Computed values

We ran PBEsol on the RP-type layered perovskite Ca3Hf2O7 ((001) film at -2% biaxial strain, space group Cmc21, the ideal Ruddlesden-Popper cell's axes a ≤ b) (remark: not checked against measurements) and found that its mean polar off-centring of hafnium along the a axis is 0.028 Å, its average polar shift of Hf in the b direction is 0.028 Å, its mean polar off-centring of hafnium along the c axis is 0.000 Å and its ionic polarisation (point-charge model, formal valences) is 11.6 μC/cm2.

We ran LDA on vacancy-containing SrHfO3 perovskite (1 Sr-site and 1 O-site vacancy in 8 formula units) (configuration: lowest-energy found, stress: none, space group: Pm, axes: pseudocubic (a ≤ b ≤ c)) (remark: not checked against measurements; includes local shifts around the defects) and found that its mean polar off-centring of hafnium along the a axis is 0.015 Å, its average polar shift of Hf in the b direction is 0.031 Å, its mean polar off-centring of hafnium along the c axis is 0.000 Å and its ionic polarisation (point-charge model, formal valences) is 5.9 μC/cm2.

When perovskite SrHfO3 with 1 Sr replaced by Mg in a supercell of 8 formula units (stress-free, space group Pm, pseudocubic axes a ≤ b ≤ c) is calculated with r2SCAN+rVV10 (remark: not checked against measurements; includes local shifts around the defects), the mean polar off-centring of hafnium along the a axis is 0.025 Å, the average polar shift of Hf in the b direction is 0.049 Å, the mean polar off-centring of hafnium along the c axis is 0.000 Å and the ionic polarisation (point-charge model, formal valences) is 13.2 μC/cm2.